Simulation summary

Compound & Space group & System & Method & Remark & Calculated E_g (direct) [eV] \\
\hline
ordered Hg0.625Zn0.375S0.5Se0.5 & Cm & - & HSE06+D3(BJ) & - & 0.649 \\
ordered Sn0.2Si0.3Ge0.5 & I-4m2 & (001) in-plane biaxial strain of +2.4%, no out-of-plane cell relaxation & HSE06 hybrid DFT & - & 0.610 \\
K2Au4CdS4 & Ibam & (010) biaxial strain, ε = +1.5% & DFT (PBE) & - & 2.095 \\
ordered Sn0.5Si0.5O2 & C2 & uniaxially strained by -3% along [001], zero transverse strain & DFT (PBE) & - & 2.924 \\
ordered Zr0.25Ti0.75O2 & P-4m2 & (110) biaxial strain, ε = -1.2% & HSE06 hybrid DFT & - & 3.697 \\
ordered Hf0.5Zr0.5O2 & P4/mmm & at 4 GPa & AM05 & - & 3.338 \\
Mg2Cd4Se3Te3 & P3m1 & - & GLLB-SC & - & 1.375 \\
hafnium silicate & C2 & - & DFT (PBE) & doubtful & 4.668 \\